{"formula": "SnNi8", "sg": "I4/mmm, tetragonal", "case": "double counting: fixed, bands: pbesol, kelvin: 600", "xc": "PBEsol+DMFT at 600 K with a fixed double counting, paramagnetic", "paramagnet's gap by DMFT [eV]": 0.0, "mass enhancement by DMFT": 1.90, "electronic heat capacity coefficient γ by DMFT, per formula unit [mJ/(mol K²)]": 76.9, "paramagnet's largest lasting local moment along one axis by DMFT [μB]": 0.20, "largest instantaneous local moment along one axis by DMFT [μB]": 1.02}
{"formula": "Pb2Mg3Na2", "sg": "R-3m, rhombohedral", "xc": "r2SCAN meta-GGA", "density [g/cm³]": 4.73, "energy above competing phases [meV/atom]": 42, "cohesive energy [eV/atom]": 2.03, "states at Fermi level [per eV per atom]": 0.29}
{"formula": "VSnGa2O4", "sg": "P21/m, monoclinic", "xc": "r2SCAN+U+rVV10", "remark": "the magnetic order is undecided", "largest atomic moment [μB]": 1.58, "magnetisation [T]": 0.00, "size of the spin polarisation at Fermi level [%]": 0.00, "lead of parallel spins over the best other order [meV per magnetic atom]": -9}
{"formula": "Ti2LiNaH2F12", "sg": "P1, triclinic", "case": "start: r²SCAN", "xc": "G0W0 from r2SCAN", "least direct gap by G0W0 from r2SCAN [eV]": 9.14, "excess of the least direct gap over the band gap by G0W0 from r2SCAN [eV]": 0.00}
{"formula": "Co4LaB4(1 1 0) slab", "sg": "P42/n, tetragonal", "case": "no spin", "xc": "r2SCAN meta-GGA", "work function [eV]": 2.13}
{"formula": "Y2ZnRuO6", "sg": "P21/c", "xc": "HSE06 hybrid DFT", "magnetic moment [μB/atom]": 0.00}
{"formula": "Cu2CoGeAs3", "sg": "Imm2, orthorhombic", "xc": "r2SCAN+rVV10", "density [g/cm³]": 6.32, "energy above competing phases [meV/atom]": 258, "cohesive energy [eV/atom]": 3.70, "states at Fermi level [per eV per atom]": 0.36}
{"formula": "Bi2GaZr5", "sg": "Pnma, orthorhombic", "xc": "r2SCAN+rVV10", "density [g/cm³]": 8.74, "energy above competing phases [meV/atom]": 26, "cohesive energy [eV/atom]": 5.31, "states at Fermi level [per eV per atom]": 0.53}
{"formula": "technetium dinitride (TcN2)", "sg": "P21/c, monoclinic", "xc": "r2SCAN meta-GGA", "shear modulus [GPa]": 224, "Young's modulus [GPa]": 557}
{"formula": "BeMgTe2", "sg": "P3m1, trigonal", "xc": "r2SCAN+rVV10", "formation energy [eV/atom]": -0.59}
{"formula": "Pd6S", "sg": "P-31c, trigonal", "xc": "r2SCAN meta-GGA", "volume [Å³/atom]": 15.3}
{"formula": "AlCo2LaO5", "sg": "P1, triclinic", "xc": "r2SCAN+U", "theoretical least direct gap [eV]": 2.46}
{"formula": "ScSrO2", "sg": "P4/mmm, tetragonal", "xc": "r2SCAN meta-GGA", "formation energy [eV/atom]": -3.08}
{"formula": "Co7V", "sg": "P-6m2, hexagonal", "xc": "r2SCAN meta-GGA", "largest atomic moment [μB]": 1.93, "magnetisation [T]": 1.21, "size of the spin polarisation at Fermi level [%]": 59}
{"formula": "Ni3Li5N3", "sg": "P-62m, hexagonal", "xc": "r2SCAN meta-GGA", "volume [Å³/atom]": 11.4}
{"formula": "CoW2ScB3", "sg": "Cmcm, orthorhombic", "xc": "r2SCAN meta-GGA", "bulk modulus [GPa]": 271}
{"formula": "Pd3FeSc4Sb4(2 1 0) slab", "sg": "P-43m, cubic", "xc": "r2SCAN+rVV10", "work function [eV]": 3.86}
{"formula": "Rh4SbTe3", "sg": "Pm, monoclinic", "xc": "r2SCAN meta-GGA", "formation energy [eV/atom]": -0.36}
{"formula": "TaHfLaO6", "sg": "P21/c, monoclinic", "xc": "r2SCAN+rVV10", "volume [Å³/atom]": 13.3}
{"formula": "NiCo2", "sg": "Fd-3m, cubic", "case": "double counting: fixed, bands: pbesol, kelvin: 600", "xc": "PBEsol+DMFT at 600 K with a fixed double counting, paramagnetic", "paramagnet's gap by DMFT [eV]": 0.0, "mass enhancement by DMFT": 2.57, "electronic heat capacity coefficient γ by DMFT, per formula unit [mJ/(mol K²)]": 93.6, "paramagnet's largest lasting local moment along one axis by DMFT [μB]": 0.96, "largest instantaneous local moment along one axis by DMFT [μB]": 1.63}
{"formula": "Mg3B2N4", "sg": "Pmm2, orthorhombic", "xc": "r2SCAN meta-GGA", "formation energy [eV/atom]": -0.94}
{"formula": "dinickel phosphide (Ni2P)", "sg": "P-62m, hexagonal", "case": "(10-11) surface plane, no spin", "xc": "r2SCAN meta-GGA", "surface energy [J/m2]": 1.23}
{"formula": "Cu2Mg3MnV4O16", "sg": "C2/m", "xc": "r2SCAN+U", "gain of a spin spiral over the lowest collinear order [meV per magnetic atom]": 0.4}
{"formula": "CuS4O8As2F12", "sg": "P21/c, monoclinic", "xc": "HSE06 hybrid DFT", "theoretical least direct gap [eV]": 4.57}